{"compound": "Mg₄NiRh", "space_group": "P4/mmm", "system": "(110) facet, film thickness 11.0 Å", "method": "r²SCAN", "E_surf [J/m²]": 1.31}
{"compound": "Rh₃V", "space_group": "Pm3̄m", "system": "(311) facet, film thickness 4.5 Å", "method": "r2SCAN+D3(BJ)", "remark": "doubtful: it includes the strain energy of another functional's geometry", "E_surf [J/m²]": 3.04}
{"compound": "N₄NbZr₃", "space_group": "R3̄m", "system": "(112̄0) facet, film thickness 6.4 Å", "method": "GGA-PBEsol", "E_surf [J/m²]": 2.80}
{"compound": "BaNbRhAs2", "space_group": "I-4m2", "system": "(100) surface, 12.2 Å film", "method": "WC", "remark": "doubtful: it includes the strain energy of another functional's geometry", "E_surf [J/m²]": 1.31}
{"compound": "MgTe", "space_group": "P4₂/mnm", "system": "(100) facet, film thickness 11.6 Å", "method": "GGA-PBEsol", "E_surf [J/m²]": 0.20}
{"compound": "PbTe₃", "space_group": "P4/nmm", "system": "(100) facet, film thickness 11.2 Å", "method": "PET-OMAD-S (machine-learned potential)", "E_surf [J/m²]": 0.37}
{"compound": "HgSiTe₄Tl₂", "space_group": "I4̄2m", "system": "(001) facet, film thickness 17.5 Å", "method": "PET-OMat-S (machine-learned potential)", "E_surf [J/m²]": 0.38}
{"compound": "CN₂Ti₃", "space_group": "Cmcm", "system": "(010) facet, film thickness 12.7 Å", "method": "r²SCAN", "E_surf [J/m²]": 1.66}
{"compound": "ScV2Ga4", "space_group": "I4/mmm", "system": "(101) surface, 16.0 Å film", "method": "r²SCAN", "E_surf [J/m²]": 1.66}
{"compound": "O₂Ru", "space_group": "C2/m", "system": "(100) facet, film thickness 6.9 Å", "method": "GGA-PBEsol", "E_surf [J/m²]": 1.22}
{"compound": "Ru2CoNiAl4", "space_group": "I4/mmm", "system": "(100) surface, 10.4 Å film", "method": "rev-vdW-DF2", "remark": "doubtful: it includes the strain energy of another functional's geometry", "E_surf [J/m²]": 2.31}
{"compound": "Hg₅Se₃Te₂", "space_group": "Imm2", "system": "(010) facet, film thickness 11.1 Å", "method": "PET-OMAD-S+D3(BJ) (machine-learned potential)", "E_surf [J/m²]": 0.44}
{"compound": "Al₃Sc₃Si₂Zn", "space_group": "P6̄2m", "system": "(101̄0) facet, film thickness 11.6 Å", "method": "r²SCAN", "E_surf [J/m²]": 1.34}
{"compound": "CoGe₂Zr₃", "space_group": "Pnma", "system": "(100) facet, film thickness 16.0 Å", "method": "MACE-MPA-0 (machine-learned potential)", "E_surf [J/m²]": 1.69}
{"compound": "Y2Pt6P", "space_group": "R-3m", "system": "(0001) surface, 22.7 Å film", "method": "r²SCAN", "E_surf [J/m²]": 1.05}
{"compound": "B4CO4", "space_group": "I-4", "system": "(110) surface, 4.0 Å film", "method": "DFT-LDA", "remark": "doubtful: it includes the strain energy of another functional's geometry", "E_surf [J/m²]": 0.98}